DFT results

CuTa2O6 (Imm2, orthorhombic), (100) surface, 5.7 Å film by HSE06 hybrid DFT => average nearest-neighbour interatomic distance 1.841 Å, vertical distance between the film's topmost and bottommost nuclei 4.870 Å, minimum interatomic distance 1.806 Å
MgS2 (Pa-3, cubic), (001) surface, 12.1 Å film by LAK => conduction band minimum below the vacuum level 2.8 eV
Ti4GaSn (P-6m2) by HSE06 hybrid DFT => calculated bandgap energy 0.0 eV
ThNF (R-3m, rhombohedral), (10-10) surface, 4.6 Å film by HSE06 hybrid DFT => conduction band minimum below the vacuum level 2.4 eV
CuInSn (F-43m, cubic), (110) surface, 4.5 Å film by DFT-LDA => calculated bandgap energy 0.0 eV
Au4Sn3Sb (Pmm2) by PET-OMat-S (machine-learned potential) => maximum zone-centre vibrational frequency of the computational cell 118.5 cm⁻¹
double perovskite Ba2InTaO6, point defect Lu_Ba, 1 in 8 by HSE06 hybrid DFT => substitutional energy 2.5 eV
CaTiF6 (C2/m, monoclinic), (100) surface, 8.2 Å film by HSE06 hybrid DFT => calculated smallest direct gap 7.116 eV
Nb3W (R-3m, rhombohedral), (0001) surface, 3.7 Å film by DFT-LDA (remark: doubtful: it includes the strain energy of another functional's geometry) => surface formation energy 3.2 J/m2
Sc2Rh4Cu2B (I4/mmm, tetragonal), point defect Al_B, 1 in 4 by HSE06 hybrid DFT => DOS within ~0.4 eV of E_F 0.198 states/eV per atom
Ba2CP2Br2 (C2/m, monoclinic) by DFT (PBEsol) => average ε_∞ 4.867, directionally averaged long-wavelength refractive index 2.206
Mg2TiAu3 (P4/mmm, tetragonal), (101) surface, 12.1 Å film by r2SCAN meta-GGA => surface formation energy 1.3 J/m2
CaTa2O6 (C2/m, monoclinic), point defect Ta_Ca[0], 36-atom cell, from the pure elements by r²SCAN+D3(BJ) => defect formation energy 6.1 eV
2H-SnS2 (P-3m1, trigonal) by HLE16 => calculated largest gap near E_F 1.934 eV, calculated energy gap between occupied and unoccupied states 1.934 eV; vs experimental value: band gap 2.21 eV (CdI2 type, indirect, optical absorption)
Pd5Zn (C2/m, monoclinic) by MACE-MPA-0 (machine-learned potential) => VRH shear modulus G 43.69 GPa, VRH Young's modulus 119.4 GPa, VRH Poisson's ratio 0.366, aggregate compressional wave velocity V_P 4.362 km s⁻¹, v_t (polycrystal) 2.005 km s⁻¹, θ_D^el 271.5 K
TaNiSi (Pnma, orthorhombic) by SevenNet-l3i5 (machine-learned potential) => V/N 14 A^3/atom